DFT results

Q: What does r2SCAN meta-GGA give for ZnCr5Se8 [F-43m]?
A: The principal EFG component Vzz at the Zn site is 0.00 ×10²¹ V/m².

Task: estimate the r2SCAN meta-GGA result for ZrPt2Zn2 [P21/m].
Answer: principal EFG component Vzz at the Zr site 3.04 ×10²¹ V/m², zirconium electric field gradient (EFG) asymmetry parameter 0.24, absolute value of the nuclear quadrupole coupling constant of zirconium 12.9 MHz and maximum zirconium nuclear quadrupole resonance (NQR) frequency 3.84 MHz